Calculated properties

We ran PBEsol+SOC on a Co<sub>Pt</sub> center in Ni<sub>4</sub>PtHf (space group F-43m) (1 out of 4) (remark: doubtful: the run may have ended in a false, metastable or unconverged electronic or spin state) and found that its D(E) averaged from about 0.4 eV below to about 0.4 eV above E<sub>F</sub> is 1.274 states/eV per atom, its net spin magnetic moment per cell is 0.001 μ_B and its maximum local spin moment is 0.004 μ_B.

When a Sn<sub>Al</sub> center (next to 2 Ag and 10 Al) in Al<sub>7</sub>Ag (space group Fm-3m) (1 out of 28) is calculated with MS-B86bl, the D(E) averaged from about 0.4 eV below to about 0.4 eV above E<sub>F</sub> is 0.339 states/eV per atom.

We ran PBEsol on a Sn<sub>C</sub> center (site 6 of 6) in GeSiC<sub>3</sub> (space group Cm) (1 out of 18) and found that its D(E) averaged from about 0.4 eV below to about 0.4 eV above E<sub>F</sub> is 0.115 states/eV per atom.

We ran r²SCAN on a neutral Ti<sub>Cu</sub> center (9-fold site) in Cu<sub>4</sub>TiMg (space group P4/mmm) (supercell size: 24 atoms) and found that its D(E) averaged from about 0.4 eV below to about 0.4 eV above E<sub>F</sub> is 0.526 states/eV per atom, its spin polarization P close to the Fermi level is 17.03 % and its maximum local spin moment is 1.127 μ_B.

When a neutral C<sub>i</sub> center in Cu<sub>2</sub>AgMg<sub>3</sub> (space group P4/mmm) (supercell size: 24 atoms) is calculated with LDA, the D(E) averaged from about 0.4 eV below to about 0.4 eV above E<sub>F</sub> is 0.281 states/eV per atom.

When Zn substituting for Ge in LaRh6Ge3As (space group P-6m2) (1 in 9) is calculated with PBEsol, the D(E) averaged from about 0.4 eV below to about 0.4 eV above E<sub>F</sub> is 0.408 states/eV per atom.

When a neutral v<sub>V</sub> center (site 4 of 4) in GaV<sub>8</sub>C<sub>4</sub> (space group P-1) (supercell size: 26 atoms) is calculated with mBEEF, the D(E) averaged from about 0.4 eV below to about 0.4 eV above E<sub>F</sub> is 0.667 states/eV per atom.

When CuAg<sub>2</sub>Mg<sub>4</sub> (space group R-3m) is calculated with HSE06, the D(E) averaged from about 0.4 eV below to about 0.4 eV above E<sub>F</sub> is 0.292 states/eV per atom.